crystal  symmetry  case  experiment  theory  result
Zr3S3Se2Te  R3  -  -  r2SCAN+D3(BJ)  ρ 4.786 g/cm3; avg. NN distance rNN 2.627 angstrom; unit cell dimension a 6.515 angstrom; length of lattice vector c 18.56 angstrom; mean distance d_avg of the 6 nearest atoms from the Zr site 2.663 angstrom
F4HgSr  P4/mmm  -  -  DFT-HSE06  ρ 6.541 g/cm3; avg. NN distance rNN 2.451 angstrom; unit cell dimension a 4.031 angstrom; length of lattice vector c 5.690 angstrom; mean distance d_avg of the 8 nearest atoms from the Sr site 2.491 angstrom
Cr4HfNb  F-43m  ε_biax = -1.5% in the (110) plane  -  DFT-r2SCAN  ρ 9.508 g/cm3; avg. NN distance rNN 2.574 angstrom; smallest first-neighbour distance of hafnium 2.853 angstrom; longest Hf–neighbour distance in the first coordination sphere 3.034 angstrom; εzz (z normal to the (110) plane) 1.490 %
AgKTe  P6_3/mmc  -  -  DFT-HSE06  ρ 4.662 g/cm3; avg. NN distance rNN 3.081 angstrom; unit cell dimension a 4.802 angstrom; length of lattice vector c 9.795 angstrom; mean distance d_avg of the 12 nearest atoms from the K site 3.699 angstrom
In2NbO8Ta  P2  -  -  DFT-r2SCAN  ρ 7.226 g/cm3; avg. NN distance rNN 1.959 angstrom; unit cell dimension a 4.850 angstrom; b lattice parameter 5.798 angstrom; length of lattice vector c 5.162 angstrom; lattice parameter β (conventional cell) 91.18 degrees
BaPbO3  C2/m  -  BaPbO3 (perovskite, Pm-3m): density 8.3 g/cm³  DFT-r2SCAN  ρ 7.351 g/cm3; avg. NN distance rNN 2.225 angstrom; unit cell dimension a 11.94 angstrom; b lattice parameter 4.224 angstrom; length of lattice vector c 7.068 angstrom; lattice parameter β (conventional cell) 95.84 degrees
CdPb4S3Se2  I4mm  -  -  DFT-HSE06  ρ 7.443 g/cm3; avg. NN distance rNN 2.805 angstrom; unit cell dimension a 4.235 angstrom; length of lattice vector c 29.74 angstrom; mean distance d_avg of the 6 nearest atoms from the Cd site 2.903 angstrom
CuIrSnZn  I-4m2  -  -  DFT-r2SCAN  ρ 12.20 g/cm3; avg. NN distance rNN 2.753 angstrom; unit cell dimension a 3.949 angstrom; length of lattice vector c 7.677 angstrom; mean distance d_avg of the 12 nearest atoms from the Sn site 2.766 angstrom
Ca2Mg4SSe5  P-1  -  -  DFT-r2SCAN  ρ 3.811 g/cm3; avg. NN distance rNN 2.705 angstrom; unit cell dimension a 6.834 angstrom; b lattice parameter 6.842 angstrom; length of lattice vector c 6.868 angstrom; mean nearest-neighbour (NN) distance of magnesium for a coordination number of 6 2.767 angstrom
Be7CdS5Se3  P3m1  -  -  DFT-r2SCAN  ρ 3.569 g/cm3; avg. NN distance rNN 2.161 angstrom; unit cell dimension a 3.590 angstrom; length of lattice vector c 23.87 angstrom; mean distance d_avg of the 4 nearest atoms from the Be site 2.183 angstrom
PtNi2Co3  P4/mmm  -  -  DFT-r2SCAN  ρ 11.57 g/cm3; avg. NN distance rNN 2.497 angstrom; unit cell dimension a 2.562 angstrom; length of lattice vector c 10.70 angstrom; average distance from the Co site to its first coordination shell 2.635 angstrom
double perovskite strontium aluminum niobate  -  ε_biax = +2% in the (001) plane  -  DFT-r2SCAN  ρ 5.356 g/cm3; avg. NN distance rNN 2.097 angstrom; smallest first-neighbour distance of oxygen 1.873 angstrom; longest O–neighbour distance in the first coordination sphere 2.008 angstrom; εzz (z normal to the (001) plane) -1.358 %
AgTlTe  P4/nmm  -  -  DFT-r2SCAN  ρ 8.194 g/cm3; avg. NN distance rNN 3.100 angstrom; unit cell dimension a 4.699 angstrom; length of lattice vector c 8.073 angstrom; smallest separation between any silver atom and another atom 2.920 angstrom
LuNiAs  P63/mmc  -  -  DFT-PBEsol  ρ 10.19 g/cm3; avg. NN distance rNN 2.508 angstrom; unit cell dimension a 3.970 angstrom; length of lattice vector c 7.371 angstrom; mean distance d_avg of the 12 nearest atoms from the Lu site 2.941 angstrom
Ba6Cd2In3Na  Immm  -  -  DFT-PBEsol  ρ 5.299 g/cm3; avg. NN distance rNN 3.592 angstrom; unit cell dimension a 5.926 angstrom; b lattice parameter 8.426 angstrom; length of lattice vector c 17.78 angstrom; mean nearest-neighbour (NN) distance of cadmium for a coordination number of 8 3.588 angstrom
LiTi  P4/nmm  -  -  DFT-r2SCAN  ρ 2.416 g/cm3; avg. NN distance rNN 2.777 angstrom; unit cell dimension a 2.811 angstrom; length of lattice vector c 9.538 angstrom; mean distance d_avg of the 12 nearest atoms from the Li site 3.093 angstrom
CoW3  Pm-3n  -  -  DFT-r2SCAN  ρ 17.21 g/cm3; avg. NN distance rNN 2.523 angstrom; unit cell dimension a 4.902 angstrom; mean distance d_avg of the 14 nearest atoms from the W site 2.848 angstrom
barium oxide (BaO)  P6_3/m  -  BaO (rock salt, Fm-3m): density 5.992 g/cm³ (298 K, X-ray density)  DFT-r2SCAN  ρ 3.990 g/cm3; avg. NN distance rNN 2.567 angstrom; unit cell dimension a 10.02 angstrom; length of lattice vector c 4.403 angstrom; smallest separation between any barium atom and another atom 2.567 angstrom
GeNiPdSi  Pmn2_1  -  -  DFT-r2SCAN  ρ 7.830 g/cm3; avg. NN distance rNN 2.367 angstrom; unit cell dimension a 3.450 angstrom; b lattice parameter 5.475 angstrom; length of lattice vector c 5.969 angstrom; mean distance d_avg of the 10 nearest atoms from the Pd site 2.626 angstrom
HfO5TeTiZr  P1  -  -  r2SCAN+D3(BJ)  ρ 5.677 g/cm3; avg. NN distance rNN 2.089 angstrom; unit cell dimension a 5.629 angstrom; b lattice parameter 5.674 angstrom; length of lattice vector c 5.887 angstrom; mean distance d_avg of the 3 nearest atoms from the O site 2.054 angstrom
GeSi3Sn6  R3m  -  -  DFT-r2SCAN  ρ 4.964 g/cm3; avg. NN distance rNN 2.591 angstrom; unit cell dimension a 4.350 angstrom; length of lattice vector c 53.23 angstrom; mean nearest-neighbour (NN) distance of germanium for a coordination number of 4 2.593 angstrom; mean nearest-neighbour (NN) distance of silicon for a coordination number of 4 2.617 angstrom
Ni2Sn  Fd-3m  -  -  DFT-r2SCAN  ρ 9.533 g/cm3; avg. NN distance rNN 2.581 angstrom; unit cell dimension a 6.903 angstrom; mean distance d_avg of the 16 nearest atoms from the Sn site 2.894 angstrom
C6Ta2TiV3  P4mm  -  -  DFT-r2SCAN  ρ 8.808 g/cm3; avg. NN distance rNN 2.075 angstrom; unit cell dimension a 3.047 angstrom; length of lattice vector c 12.89 angstrom; mean distance d_avg of the 6 nearest atoms from the Ti site 2.158 angstrom
Cl6CsNa2Sc  R3  -  -  DFT-r2SCAN  ρ 2.567 g/cm3; avg. NN distance rNN 2.645 angstrom; unit cell dimension a 7.076 angstrom; length of lattice vector c 19.53 angstrom; mean distance d_avg of the 6 nearest atoms from the Sc site 2.515 angstrom
MoPd2Si3Zr3  Amm2  -  -  DFT-r2SCAN  ρ 7.431 g/cm3; avg. NN distance rNN 2.609 angstrom; unit cell dimension a 3.718 angstrom; b lattice parameter 11.71 angstrom; length of lattice vector c 6.848 angstrom; mean distance d_avg of the 12 nearest atoms from the Pd site 2.863 angstrom
Y3InCu4O8  R-3m  -  -  DFT-r2SCAN  ρ 5.289 g/cm3; avg. NN distance rNN 1.927 angstrom; unit cell dimension a 6.965 angstrom; length of lattice vector c 17.12 angstrom; mean nearest-neighbour (NN) distance of yttrium for a coordination number of 6 2.278 angstrom; mean nearest-neighbour (NN) distance of indium for a coordination number of 6 2.214 angstrom
GeHfS6Zr  P3m1  -  -  r2SCAN+rVV10  ρ 4.573 g/cm3; avg. NN distance rNN 2.511 angstrom; unit cell dimension a 3.575 angstrom; length of lattice vector c 17.54 angstrom; mean distance d_avg of the 6 nearest atoms from the Hf site 2.530 angstrom
BeHg3S2Te2  Cmm2  -  -  DFT-r2SCAN  ρ 7.119 g/cm3; avg. NN distance rNN 2.404 angstrom; unit cell dimension a 8.484 angstrom; b lattice parameter 8.674 angstrom; length of lattice vector c 5.897 angstrom; ⟨dNN⟩ for Te 2.533 angstrom
Si9Sn  R3m  -  -  DFT-r2SCAN  ρ 2.876 g/cm3; avg. NN distance rNN 2.372 angstrom; unit cell dimension a 3.924 angstrom; length of lattice vector c 48.25 angstrom; mean distance d_avg of the 4 nearest atoms from the Sn site 2.520 angstrom
Ga4PAs2N  Amm2  -  -  DFT-r2SCAN  ρ 5.182 g/cm3; avg. NN distance rNN 2.197 angstrom; unit cell dimension a 3.772 angstrom; b lattice parameter 7.546 angstrom; length of lattice vector c 10.67 angstrom; mean distance d_avg of the 4 nearest atoms from the N site 2.110 angstrom
Al4BaO8Sr  P1  -  -  DFT-PBEsol  ρ 3.835 g/cm3; avg. NN distance rNN 1.873 angstrom; unit cell dimension a 5.132 angstrom; b lattice parameter 5.160 angstrom; length of lattice vector c 8.641 angstrom; mean nearest-neighbour (NN) distance of strontium for a coordination number of 5 2.596 angstrom
SrSnO3  R-3c  -  SrSnO3 (perovskite, Pnma): density 6.434 g/cm³ (from unit-cell volume)  DFT-HSE06  ρ 6.371 g/cm3; avg. NN distance rNN 2.148 angstrom; unit cell dimension a 5.746 angstrom; length of lattice vector c 13.91 angstrom; mean distance d_avg of the 6 nearest atoms from the Sn site 2.054 angstrom